Calculations on polar orthorhombic (Pca21) ZrO2 with Sc on 6.25% of the cation sites and compensating vacancies on 1.56% of the O sites ((001) film at +3% biaxial strain, one quasi-random Zr30Sc2O63 cell, uniform polarization reversal with oxygen crossing the cation planes, through Pbcm) with r2SCAN+rVV10 yield a V_TS per cation of 34.15 Å^3 and a calculated VBM–CBM gap (at the transition state) of 3.26 eV.
Calculations on ferroelectric orthorhombic (Pca2_1) HfO2 with 1.56% uncompensated oxygen vacancies (per O site) ((001) film at -2% biaxial strain, Hf32O63 cell, uniform polarization reversal through the tetragonal structure) with r2SCAN+rVV10 yield a V_TS per cation of 32.19 Å^3 and a calculated VBM–CBM gap (at the transition state) of 1.98 eV.
With r2SCAN+rVV10, we obtain for polar orthorhombic (Pca21) ZrO2 with Y on 6.25% of the cation sites and Ta on 6.25% of the cation sites ((001) film at +2% biaxial strain, one quasi-random Zr28Y2Ta2O64 cell) a V per cation of 35.00 Å^3, an average anion off-centering along the polar direction, relative to the fluorite sites of 0.257 angstrom and a mean in-plane stress (tensile positive) of 7.7 GPa.
With r2SCAN+rVV10, we obtain for In-substituted polar orthorhombic ZrO2 with In on 6.25% of cation sites and 1.56% of the O sites vacant to compensate it (stress-free, one quasi-random Zr30In2O63 cell) a V per cation of 34.05 Å^3 and an average anion off-centering along the polar direction, relative to the fluorite sites of 0.267 angstrom.
With r2SCAN+rVV10, we obtain for Y,H-codoped polar orthorhombic Hf0.5Zr0.5O2 (Pca2₁) with Y on 3.12% of cation sites and H on 1.56% of anion sites (stress-free, one quasi-random Zr16Hf15YO63H cell) a V per cation of 33.64 Å^3 and an average anion off-centering along the polar direction, relative to the fluorite sites of 0.283 angstrom.
With r2SCAN+rVV10, we obtain for antipolar orthorhombic (Pbca) ZrO2 with La on 6.25% of the cation sites and compensating vacancies on 1.56% of the O sites, with the dopants filling adjacent cation planes in turn, normal to the polar phase's b axis (stress-free, Zr30La2O63 cell) a V per cation of 34.30 Å^3.
Calculations on zinc blende AlN with Mg on 4.17% of the cation sites and Ti on 4.17% of the cation sites (stress-free, one quasi-random Al44Mg2Ti2N48 cell) with r2SCAN+rVV10 yield a V per cation of 21.12 Å^3.
Calculations on rock-salt GaN doped with 33.3 at.% Lu (cation basis) (stress-free, one quasi-random Ga32Lu16N48 cell) with r2SCAN+rVV10 yield a V per cation of 22.18 Å^3.
With r2SCAN+rVV10, we obtain for rock-salt Al0.67Sc0.33N doped with 8.33 at.% Lu (cation basis) (stress-free, one quasi-random Al28Sc16Lu4N48 cell) a V per cation of 19.61 Å^3.
Calculations on rock salt AlN with In on 50% of the cation sites (stress-free, one quasi-random Al24In24N48 cell) with r2SCAN+rVV10 yield a V per cation of 21.26 Å^3.
Calculations on polar orthorhombic (Pca21) Hf0.5Zr0.5O2 with Gd on 6.25% of the cation sites and compensating vacancies on 1.56% of the O sites ((111) film at -2% biaxial strain, one quasi-random Hf15Zr15Gd2O63 cell, uniform polarization reversal with oxygen crossing the cation planes, through Pbcm) with r2SCAN+rVV10 (remark: 4f levels left out) yield a V_TS per cation of 32.67 Å^3 and a calculated VBM–CBM gap (at the transition state) of 3.84 eV.
With r2SCAN+rVV10, we obtain for Y-doped wurtzite Al0.67Sc0.33N with Y on 16.7% of cation sites (stress-free, one quasi-random Al24Sc16Y8N48 cell, uniform polarization reversal through the layered hexagonal structure) a V_TS per cation of 24.27 Å^3, a c/a ratio at the saddle point of 1.268 and a calculated VBM–CBM gap (at the transition state) of 1.40 eV.
With r2SCAN+rVV10, we obtain for polar orthorhombic (Pca21) ZrO2 (stress-free, uniform polarization reversal with the polar and spacer layers swapping roles) (remark: the band's highest image may be no saddle; another path to the same state is lower) a V_TS per cation of 36.85 Å^3 and a calculated VBM–CBM gap (at the transition state) of 5.06 eV.
With r2SCAN+rVV10, we obtain for polar orthorhombic (Pca21) ZrO2 with Ce on 6.25% of the cation sites ((111) film at 0% biaxial strain, one quasi-random Zr30Ce2O64 cell) a V per cation of 34.41 Å^3, an average anion off-centering along the polar direction, relative to the fluorite sites of 0.278 angstrom and a mean in-plane stress (tensile positive) of 0.3 GPa.
With r2SCAN+rVV10, we obtain for Ga-substituted polar orthorhombic Hf0.5Zr0.5O2 with Ga on 6.25% of cation sites and 1.56% of the O sites vacant to compensate it ((001) film at -3% biaxial strain, one quasi-random Hf15Zr15Ga2O63 cell, uniform polarization reversal with the polar and spacer layers swapping roles) a V_TS per cation of 31.97 Å^3 and a calculated VBM–CBM gap (at the transition state) of 4.03 eV.
With r2SCAN+rVV10, we obtain for Ca-substituted polar orthorhombic ZrO2 with Ca on 3.12% of cation sites and 1.56% of the O sites vacant to compensate it (clamped to the polar phase's (111) plane at +2% biaxial strain, in its own lowest orientation, one quasi-random Zr31CaO63 cell) a V per cation of 34.81 Å^3 and a mean in-plane stress (tensile positive) of 6.0 GPa.